First-principles data

dissociation of adsorbed MoCl₅ into MoCl₄* and Cl* on Si-terminated Mo₃Si(110) by r2SCAN+rVV10//rev-vdW-DF2 (remark: the same calculation in rev-vdW-DF2 missed its lab check; the saddle has no imaginary mode on a rigid slab; it probably has a faster way to split) → activation barrier from the adsorbed reactant 0.35 eV, energy of the transition state relative to the gas-phase reactant -3.54 eV
reaction Ni(acac)2* → Ni(CH3C(O)CC(CH3)O)(acac)* + H* on Al/Ni-terminated NiAl(110) precovered with 2.4 CH3 per nm², 1.64 nm² cell, acac: acetylacetonate by RPBE//rev-vdW-DF2 (remark: the reactant is unbound in this method, so this means little) → activation barrier from the adsorbed reactant 2.33 eV
the reaction IrF5* → IrF4* + F* on Ir(111) by r2SCAN+rVV10//rev-vdW-DF2 (remark: the same calculation in rev-vdW-DF2 missed its lab check; further bonds break past the saddle) → activation barrier from the adsorbed reactant 0.50 eV
the reaction Al(CH3)3Cl* → Al(CH3)2Cl* + CH3* on Al/Ir-terminated IrAl(110) by r2SCAN+rVV10//rev-vdW-DF2 (remark: the same calculation in rev-vdW-DF2 missed its lab check) → activation barrier from the adsorbed reactant 0.10 eV
dissociation of BN(C(CH₃)(NCH₃))(CH₃)* into Me-amd* and B* on the Ru(101̄5) surface, Me-amd: N,N'-dimethylacetamidinate by r2SCAN+rVV10//rev-vdW-DF2 (remark: the same calculation in rev-vdW-DF2 missed its lab check) → activation barrier from the adsorbed reactant 0.85 eV
reaction Mo((CH3)3CN)(N(CH3)2)2* → Mo((CH3)3CN)(N(CH3)2)* + N(CH3)2* on Mo(111) by optB88-vdW//rev-vdW-DF2 (remark: the same calculation in rev-vdW-DF2 missed its lab check) → activation barrier from the adsorbed reactant 0.24 eV
dissociation of adsorbed SiClF₃ into SiClF₂* and F* on Si-terminated TaSi₂(101̄2) by RPBE//rev-vdW-DF2 (remark: the saddle is mainly another motion than the bond's breaking; the reactant is unbound in this method, so this means little) → activation barrier from the adsorbed reactant 1.01 eV
elementary step CH₃C(O)O* + * → CH₂C(O)O* + H* on Rh(111) by optB88-vdW//rev-vdW-DF2 (remark: the same calculation in rev-vdW-DF2 missed its lab check) → activation barrier from the adsorbed reactant 1.15 eV